Calculated properties

According to HSEsol, AlLaN2 (#14) has a cell volume per atom of 14.3 Å³/atom.
At the r²SCAN level, an AlBO3(11-21) slab (#182) shows a surface energy γ of 1.15 J/m2.
According to r²SCAN, O2Ti (#12) has a ρ of 3.46 g/cm3, an energy relative to competing phases of 45 meV/atom and a cohesive energy per atom of 6.74 eV atom⁻¹. Measurements on O2Ti (orthorhombic) find a density of 4.17 g/cm³ (293 K). Measurements on O2Ti (phase not stated) find a cohesive energy of 1913 kJ/mol, or 6.609 eV per atom (atomisation enthalpy at 298 K).
According to r²SCAN, a Ba2O16Te7(10-1) slab (#5) has an IP of 5.71 eV.